Simulation summary

compound & theory & entropy change from separated reactants to the transition state on the singlet potential energy surface at 298 K and 1 bar [J/(mol K)] & ΔZPE‡ (singlet, relative to separated reactants) [kJ mol⁻¹] \\
\hline
the gas-phase protolysis SiF(CH3)2(N(CH3)2) + HF → SiF2(CH3)(N(CH3)2) + CH4 & ωB97X-D3(BJ) & -151.8 & 1.6 \\